Computed values

Compound & System & Functional & Remark & Result \\
\hline
InGaZnO4 (amorphous, quench rate = 3 K/ps) & O atom (bonded to 1 In, 1 Ga and 1 Zn; 3.60 Å from the defect) at interstitial H (charge -1; as H on metal; nearest metals Zn at 1.6 Å, Ga at 1.7 Å, Zn at 3.0 Å, Ga at 3.2 Å and In at 3.3 Å) & r²SCAN & not checked against measurements; a learned potential made the glass; usually not the lowest form at this charge; without the cell's charged background, about 0.2 eV higher per unit of positive charge; with the core hole its sign may differ & initial-state ΔBE(O 1s) vs. the O mean in the defect-free film 0.51 eV; O 1s binding energy shift in the initial-state approximation, relative to the same atom without the defect -0.01 eV \\
amorphous In-Ga-Zn oxide (In:Ga:Zn = 3:2:1) & O atom (bonded to 2 In and 2 Ga; 3.90 Å from the defect) at interstitial H (charge +1; as a hydroxyl; nearest metals Zn at 2.3 Å, Ga at 2.4 Å, In at 2.6 Å, Ga at 3.0 Å and In at 3.0 Å) & r²SCAN & not checked against measurements; a learned potential made the glass; without the cell's charged background, about 0.2 eV higher per unit of positive charge; with the core hole its sign may differ & initial-state ΔBE(O 1s) vs. the O mean in the defect-free film 0.30 eV; O 1s binding energy shift in the initial-state approximation, relative to the same atom without the defect 0.00 eV \\
amorphous multicomponent oxide with In, Ga and Zn cations in a mole ratio of 4:1:1 & O atom (bonded to 3 In and 1 Ga; 2.66 Å from the defect) at an O vacancy with one H 2.9 Å away (charge -1; as H on metal; the missing O was bonded to 3 In and 1 Zn; the metals nearest to the vacant site are In at 1.9 Å, In at 2.1 Å, Zn at 2.2 Å, In at 2.2 Å and In at 3.6 Å) & r²SCAN & not checked against measurements; a learned potential made the glass; it may ionize in a larger cell; metals trap two of the electrons, and in HSE06 such forms are almost never as stable as charge +1; without the cell's charged background, about 0.2 eV higher per unit of positive charge; with the core hole its sign may differ & initial-state ΔBE(O 1s) vs. the O mean in the defect-free film 0.47 eV; O 1s binding energy shift in the initial-state approximation, relative to the same atom without the defect -0.17 eV \\
amorphous In-Zn oxide (In:Zn = 1:5) & O atom (bonded to 1 In and 3 Zn; 1.94 Å from the defect) at interstitial H (charge -1; as a hydroxyl; nearest metals Zn at 2.4 Å, Zn at 2.5 Å, Zn at 2.7 Å, Zn at 2.8 Å and In at 2.8 Å) & r²SCAN & not checked against measurements; a learned potential made the glass; it may ionize in a larger cell; metals trap two of the electrons, and in HSE06 such forms are almost never as stable as charge +1; includes a lasting rearrangement of the glass; without the cell's charged background, about 0.2 eV higher per unit of positive charge; with the core hole its sign may differ & initial-state ΔBE(O 1s) vs. the O mean in the defect-free film 0.42 eV; O 1s binding energy shift in the initial-state approximation, relative to the same atom without the defect 0.38 eV \\
amorphous indium-gallium oxide (3:1 In:Ga) & O atom (neighbours Ga at 1.84 Å (which has 4 O), In at 2.16 Å (6 O), In at 2.18 Å (6 O), In at 2.52 Å (6 O)), no defects, quench #5 & r²SCAN & not checked against measurements; a learned potential made the glass & initial-state ΔBE(O 1s) vs. the O mean in the defect-free film 0.47 eV \\
amorphous gallium-zinc oxide (5:1 Ga:Zn) & O atom (bonded to 3 Ga; 2.84 Å from the defect) at two interstitial H from a split H2 (charge 0; as one H on metal and a hydroxyl; the metals nearest to either H are Ga at 1.6 Å, Ga at 2.4 Å, Ga at 2.5 Å, Zn at 2.8 Å and Ga at 3.0 Å) & r²SCAN & not checked against measurements; a learned potential made the glass; with the core hole its sign may differ & initial-state ΔBE(O 1s) vs. the O mean in the defect-free film 0.00 eV; O 1s binding energy shift in the initial-state approximation, relative to the same atom without the defect -0.21 eV \\
amorphous multicomponent oxide with In, Ga and Zn cations in a mole ratio of 3:1:1 & O atom (bonded to 2 In and 1 Zn; 2.64 Å from the defect) at an O vacancy with one H 3.4 Å away (charge -1; as H on metal; the missing O was bonded to 2 In, 1 Ga and 1 Zn; the metals nearest to the vacant site are In at 1.9 Å, In at 1.9 Å, In at 2.5 Å, Zn at 2.5 Å and Ga at 3.3 Å) & r²SCAN & not checked against measurements; a learned potential made the glass; metals trap two of the electrons, and in HSE06 such forms are almost never as stable as charge +1; without the cell's charged background, about 0.2 eV higher per unit of positive charge; with the core hole its sign may differ & initial-state ΔBE(O 1s) vs. the O mean in the defect-free film -0.23 eV; O 1s binding energy shift in the initial-state approximation, relative to the same atom without the defect 0.36 eV \\
amorphous indium-zinc oxide (1:1 In:Zn) & O atom (bonded to 2 In and 2 Zn; 3.33 Å from the defect) at an O vacancy (charge +2; the missing O was bonded to 2 In and 2 Zn; nearest metals Zn at 2.4 Å, In at 2.5 Å, Zn at 2.7 Å, In at 2.8 Å and Zn at 2.9 Å) & r²SCAN & not checked against measurements; a learned potential made the glass; without the cell's charged background, about 0.2 eV higher per unit of positive charge; with the core hole its sign may differ & initial-state ΔBE(O 1s) vs. the O mean in the defect-free film -0.01 eV; O 1s binding energy shift in the initial-state approximation, relative to the same atom without the defect 0.11 eV \\
amorphous multicomponent oxide with In, Ga and Zn cations in a mole ratio of 1:3:2 & O atom (bonded to 1 In, 1 Ga and 2 Zn; 3.85 Å from the defect) at interstitial H (charge -1; as H on metal; nearest metals Ga at 1.8 Å, Zn at 1.8 Å, Zn at 2.8 Å, In at 2.9 Å and Ga at 3.1 Å) & r²SCAN & not checked against measurements; a learned potential made the glass; usually not the lowest form at this charge; without the cell's charged background, about 0.2 eV higher per unit of positive charge; with the core hole its sign may differ & initial-state ΔBE(O 1s) vs. the O mean in the defect-free film 0.21 eV; O 1s binding energy shift in the initial-state approximation, relative to the same atom without the defect -0.39 eV \\
amorphous gallium-zinc oxide (1:2 Ga:Zn) & O atom (bonded to 1 Ga and 3 Zn; 3.48 Å from the defect) at an O vacancy holding two H (charge +2; as one H on metal and a hydroxyl; the missing O was bonded to 1 Ga and 3 Zn; nearest metals Zn at 1.7 Å, Zn at 2.0 Å, Zn at 2.9 Å, Ga at 3.0 Å and Zn at 3.1 Å) & r²SCAN & not checked against measurements; a learned potential made the glass; includes a lasting rearrangement of the glass; without the cell's charged background, about 0.2 eV higher per unit of positive charge; with the core hole its sign may differ & initial-state ΔBE(O 1s) vs. the O mean in the defect-free film -0.05 eV; O 1s binding energy shift in the initial-state approximation, relative to the same atom without the defect -0.03 eV \\
amorphous In-Zn oxide (In:Zn = 5:1) & O atom (bonded to 4 In; 2.62 Å from the defect) at an O vacancy holding two H (charge 0; as two H on metals; the missing O was bonded to 2 In and 1 Zn; nearest metals Zn at 1.9 Å, In at 2.2 Å, In at 2.4 Å, Zn at 3.2 Å and In at 3.4 Å) & r²SCAN & not checked against measurements; a learned potential made the glass; the structure isn't a minimum in HSE06; with the core hole its sign may differ & initial-state ΔBE(O 1s) vs. the O mean in the defect-free film -0.27 eV; O 1s binding energy shift in the initial-state approximation, relative to the same atom without the defect -0.41 eV \\
amorphous multicomponent oxide with In, Ga and Zn cations in a mole ratio of 2:3:1 & O atom (bonded to 1 In and 2 Ga; 3.97 Å from the defect) at an O vacancy holding one H (charge +1; as H on metal; the missing O was bonded to 1 In, 1 Ga and 2 Zn; nearest metals Zn at 1.9 Å, Zn at 2.0 Å, Ga at 2.1 Å, In at 2.4 Å and In at 3.3 Å) & r²SCAN & not checked against measurements; a learned potential made the glass; without the cell's charged background, about 0.2 eV higher per unit of positive charge; with the core hole its sign may differ & initial-state ΔBE(O 1s) vs. the O mean in the defect-free film 0.02 eV; O 1s binding energy shift in the initial-state approximation, relative to the same atom without the defect -0.03 eV \\